[r²SCAN + a Boltzmann-Landauer line model] polycrystalline CsCl-prototype NiAl wire with a 1-nm nonconductive liner, trench twice as deep as wide, 295 K, diffuse walls, no grain boundaries (remark: not checked against measurements; some of the line model's inputs missed their lab checks): resistance per length (12 nm wide trench) = 486 Ω/μm
[r²SCAN + a Boltzmann-Landauer line model] polycrystalline aluminum line, fcc, with a 0.5 nm non-conducting liner, trench twice as deep as wide, 295 K, diffuse walls, grains as long as the conductor is wide (remark: not checked against measurements; some of the line model's inputs missed their lab checks): resistance per length (8 nm wide trench) = 1200 Ω/μm, resistance per length (10 nm wide trench) = 607 Ω/μm, resistance per length (15 nm wide trench) = 185 Ω/μm, resistance per length (20 nm wide trench) = 82.5 Ω/μm, resistance per length (50 nm wide trench) = 7.55 Ω/μm
[PBEsol + a Boltzmann-Landauer line model] polycrystalline fluorite NiSi2 interconnect line with a 1 nm nonconducting liner, trench twice as deep as wide, 295 K, diffuse walls, grain length a third of the conductor's width (remark: not checked against measurements; some of the line model's inputs missed their lab checks; the grain boundaries' resistance may not be converged): resistance per length (12 nm wide trench) = 5100 Ω/μm
[LAK + a Boltzmann-Landauer line model] polycrystalline copper line, fcc, with a 1 nm non-conducting liner, trench twice as deep as wide, 295 K, diffuse walls, no grain boundaries (remark: not checked against measurements; some of the line model's inputs missed their lab checks): resistance per length (12 nm wide trench) = 285 Ω/μm